First-principles data

Ag in place of one Ni atom 4.2 Å below the Al/Ni-terminated NiAl(110) surface / RPBE on rescaled rev-vdW-DF2 geometries (remark: the same calculation in rev-vdW-DF2 missed its lab check on pure metals) / substitution energy of Ag for Ni relative to solid Ag and ferromagnetic bulk Ni 1.72 eV